Compound & Space group & Theory & Remark & Bulk modulus [GPa] \\
\hline
nickel silver sulfide (Ni2AgS4) & Fd-3m & SevenNet-0 (machine-learned potential) & - & 95 \\
scandium indium sulfide (ScInS2) & R3m & SevenNet-l3i5 (machine-learned potential) & - & 45 \\
Be2AsN3 & Cmc21 & PET-OMat-S (machine-learned potential) & - & 186 \\
Pb3ZnSe2Te2 & Pmm2 & PBEsol & - & 38 \\
La4BiAs2Te & P2/m & r2SCAN & - & 62 \\
La2FeIr4Ge3 & P-4m2 & PET-OMat-S (machine-learned potential) & not the ground state & 141 \\
cadmium lead sulfide (Cd3PbS4) & Pm-3m & PBEsol & - & 74 \\
Au6CdBi intermetallic & Pmm2 & PBEsol & - & 126 \\